Computed values

Crystal & Case & Functional & Remark & Result \\
\hline
Si0.5Ge0.5(100)-(2×1), with one H on each dimer atom & O atom (in O2; bonded to O, and to Si of the surface; one of 2 alike) of reacted O2 (inserted into a surface Si-Si bond), coverage 0.82 per nm² & r2SCAN ΔSCF on r2SCAN+rVV10 geometries & not checked against measurements; one random arrangement of the alloy; other products may be lower; less sure, as electrons probably drifted into a level that the hole pulls down & core-level O 1s binding-energy shift (relative to O bonded to 2 H in gaseous H2O) -3.59 eV; final-state (screening) part of the O 1s shift (relative to O bonded to 2 H in gaseous H2O) -5.09 eV \\
silanol-terminated SiO₂ (α-cristobalite, (101) face) with 4.9 single ≡Si–OH sites per nm² & O atom (in F4HOW; bonded to H and W; donating an H bond to O) of the adsorbed product of the step O-WF5* + H2O → O-WF4(OH)* + HF (earlier: WF6 binds at O-H and loses F as HF), θ = 0.61 nm⁻² & r2SCAN ΔSCF on r2SCAN+rVV10 geometries & not checked against measurements; the product may have lower forms & core-level O 1s binding-energy shift (relative to O bonded to 2 H in gaseous H2O) -1.54 eV; initial-state part of the O 1s shift (relative to O bonded to 2 H in gaseous H2O) 1.68 eV; final-state (screening) part of the O 1s shift (relative to O bonded to 2 H in gaseous H2O) -3.22 eV \\
amorphous InGaZnO4 & O atom (neighbours Zn at 1.86 Å (which has 3 O), Ga at 1.87 Å (4 O), Ga at 1.91 Å (4 O); 2.46 Å from the defect) at an O vacancy (charge 0; the missing O was bonded to 2 Ga and 2 Zn; nearest metals Ga at 1.4 Å, Zn at 1.6 Å, Zn at 2.3 Å, Ga at 2.4 Å and Zn at 3.5 Å) & HSE06 ΔSCF on r2SCAN geometries & not checked against measurements; a learned potential made the glass & core-level O 1s binding-energy shift (relative to its element's mean in the defect-free film) 0.99 eV \\
amorphous mixed oxide of indium, gallium and zinc in the atomic proportions 1:3:6 & O atom (of a hydroxyl; neighbours Ga at 1.90 Å (which has 4 O), Zn at 2.08 Å (4 O), Zn at 2.18 Å (4 O); H at 1.005 Å; 1.01 Å from the defect) at interstitial H (charge -1; as a hydroxyl; nearest metals Ga at 2.3 Å, Zn at 2.4 Å, Zn at 2.7 Å, Zn at 2.8 Å and In at 3.0 Å) & LAK ΔSCF on r2SCAN geometries & a learned potential made the glass; metals trap two of the electrons, and in HSE06 such forms are almost never as stable as charge +1; without the cell's charged background, about 0.2 eV higher per unit of positive charge & core-level O 1s binding-energy shift (relative to its element's mean in the defect-free film) 2.12 eV \\
bare RuAl(110) & O atom (in C5MoO5; bonded to C and Mo) of reacted Mo(CO)6 (split into C5MoO5 (on Al and Ru) and CO (on Al and Ru)), coverage 1.00 per nm² & RPBE ΔSCF on r2SCAN+rVV10 geometries & not checked against measurements; other products may be lower & core-level O 1s binding-energy shift (relative to O bonded to C in gaseous hexacarbonylmolybdenum, after adding the adsorbate-free surface's work function) -3.98 eV \\
Si(001)–SiO₂ interface model 4 & O atom (bonded to 3 Si at 1.71 to 1.81 Å; 1.7 Å from the defect's centre; 2.8 Å into the amorphous SiO2 from the interface) at a Si dangling bond (backed by three O) (charge +1; 3.4 Å into the amorphous SiO2 from the interface) in a stack & HSE06 ΔSCF & atoms' shifts narrowly missed their lab check; one small model of the interface & core-level O 1s binding-energy shift (relative to the mean line inside the amorphous SiO2 without the defect) 2.59 eV \\
a-Al₂O₃/a-In₃GaZn₂O₈ stack & O atom (bonded to 1 H at 1.00 Å, 1 Ga at 1.87 Å and 1 Zn at 1.97 Å; bonded to the added H; 2.5 Å into the amorphous In3GaZn2O8 from the interface) at an O vacancy with added 2 H (charge +4; 0.3 Å into the amorphous In3GaZn2O8 from the interface) in a stack & PBEsol ΔSCF on HSE06 geometries & atoms' shifts narrowly missed their lab check; one small model of the interface; includes a wider rearrangement of the stack; the passivant doesn't stay bonded at the defect; a lower structure may be missing & core-level O 1s binding-energy shift (relative to the same atom without the defect) 1.82 eV; initial-state part of the O 1s shift (relative to the same atom without the defect) 0.98 eV; final-state (screening) part of the O 1s shift (relative to the same atom without the defect) 0.84 eV \\
Al₂O₃ on (110) In₀.₅Ga₀.₅As & O atom (bonded to 3 Al at 1.75 to 1.80 Å; 5.2 Å into the amorphous Al2O3 from the interface) in a stack & PBEsol ΔSCF on HSE06 geometries & atoms' shifts narrowly missed their lab check; one small model of the interface; the alloy is an ordered stand-in & core-level O 1s binding-energy shift (relative to the mean line inside the amorphous Al2O3) -0.64 eV; initial-state part of the O 1s shift (relative to the mean line inside the amorphous Al2O3) -0.68 eV; final-state (screening) part of the O 1s shift (relative to the mean line inside the amorphous Al2O3) 0.04 eV \\
p(2×2)-O/Ir(111) (0.25 ML, fcc hollow) & O atom (bonded to H and O; donating an H bond to O) of intact adsorbed H2O2, θ = 0.98 nm⁻² & PBEsol ΔSCF on r2SCAN+rVV10 geometries & not checked against measurements; at best metastable, as a reacted form is lower & core-level O 1s binding-energy shift (relative to O bonded to H and O in gaseous H2O2, after adding the adsorbate-free surface's work function) -3.62 eV \\